Simulation summary

Within DFT (r2SCAN), PtIrLaGe2 (P4/nmm) is found to have a DOS at EF with SOC of 0.34 per eV per atom.
CuTaSi (Pnma) was studied in DFT (r2SCAN), where its mean net atomic charge of Ta from Bader analysis equals 1.10 e, its mean net atomic charge of Cu from Bader analysis equals -0.44 e and its mean net atomic charge of Si from Bader analysis equals -0.66 e.